Calculations on the Σ9 (552)/(-1-12)[1-10] asymmetric tilt grain boundary in bcc Ta with r2SCAN (remark: may depend on the cell's size) yield a shortest tantalum-tantalum distance of 2.55 Å.